DFT results

| Crystal | Case | Theory | Remark | Result |
|---|---|---|---|---|
| amorphous Si3N4 surface with 4.3 F/nm² and 4.3 NH/nm² | etch step (*N)2(*NH)SiF + HF(g) + H2O(g) → (*N)(*NH)SiF2 + *NH + H2O(g) (HF breaking the Si-N back bond (to *N), with H2O as the proton's relay), reacting Si: initial d(Si-F) = 1.59 Å, d(Si-N) = 1.69, 1.80, 1.84 Å, 1.80 Å bond broken, 1.16 nm² supercell | HSE06-D3(BJ)//r2SCAN+rVV10 | r2SCAN+rVV10 missed its lab check on barriers; a lower path may exist; its edge-sharing tetrahedra may be unusually reactive; one patch of a glass that a learned potential made; one site of one small amorphous model; the surface is metastable, as it has a lower form | E_act (adsorbed reactants → TS) 1.30 eV; E(TS) − E(separated reactants) 0.15 eV; reverse activation energy relative to the adsorbed products 0.92 eV |
| α-cristobalite SiO2(101) with a single-silanol density of 4.9 nm⁻² | reaction O-Ta(NMe2)4* + H2 → O-TaH(NMe2)3* + HNMe2 (co-reactant's ligand exchange; following O-H* + Ta(NMe2)5 → O-Ta(NMe2)4* + HNMe2; the grafted Ta is bonded to one O of the surface), lateral cell size 1.63 nm² | HSE06-D3(BJ)//r2SCAN+rVV10 with a ωB97M-V cluster correction | r2SCAN+rVV10 missed its lab check on barriers | E_act (adsorbed reactants → TS) 1.03 eV; ΔE‡ relative to separated reactants 0.96 eV; reverse activation energy relative to the adsorbed products 1.31 eV; effective activation barrier E_eff (maximum height of any state above any preceding state, desorption included) 1.03 eV |
| Si(111):H (1 H per top Si) | etch step (*Si)3Si• + IF5(g) → (*Si)3SiF + IF4(g) (the dangling bond taking F from IF5), 1.15 nm² slab model | RPBE//r2SCAN+rVV10 | r2SCAN+rVV10 missed its lab check on barriers; semilocal DFT tends to lower or remove radicals' barriers | E_act (adsorbed reactants → TS) 0.02 eV; E(TS) − E(separated reactants) -0.01 eV |
| clean Ge(111) 2×2 surface with Ge adatoms | reaction SiH3Cl(g) → SiH3* + Cl* (dissociative adsorption; SiH3 goes to the Ge rest atom and Cl to the Ge adatom) at an adatom and the nearest rest atom (bare Ge and bare Ge), lateral cell area of 1.66 nm² | rev-vdW-DF2//r2SCAN+rVV10 | r2SCAN+rVV10 missed its lab check on barriers | barrier height referenced to the adsorbed state 0.40 eV; apparent activation energy (TS relative to the separated reactants) 0.08 eV; backward reaction barrier 0.84 eV; overall reaction barrier, maximum energy rise from any state to a subsequent state 0.40 eV |